Calculated properties

We ran TM on monoclinic CrRh2Se4 in C2/m (spins up-up-down) (remark: doubtful) and found that its ΔE relative to the FM-initialised state is -48.66 meV per Cr atom. We ran DFT (r2SCAN) on rhombohedral Ta4Cr3C7 in R3 (spins up-up-down) (remark: doubtful) and found that its ΔE relative to the FM-initialised state is 32.45 meV per Cr atom. When orthorhombic PdCrO4 in Cmmm (spins up-up-down) is calculated with rMS-RPBEl (remark: doubtful: it includes the strain energy of another functional's geometry), the ΔE relative to the FM-initialised state is -22.06 meV per Cr atom.